First-principles data

Task: estimate the HSE06 ΔSCF on r2SCAN+rVV10 geometries result for a surface Hf atom (bonded to 3 O and 3 F, and to Cl of the adsorbate; 2.7 Å below the adsorbate-free surface's top heavy atom) beside intact adsorbed TaCl5 on amorphous HfO$_{2}$ with 6.7 F atoms/nm² (coverage 0.84 per nm²) (remark: its lab check passed, but had no case like this; one small patch, and a learned potential made the glass; the surface is metastable, as it has a lower form; its calibration, in a metal, may not carry over; less sure for a transition metal in a compound).
Answer: Hf 4f7/2 BE (vs. E$_{vac}$ of the adsorbate-free surface, one-point calibration to experiment) 22.66 eV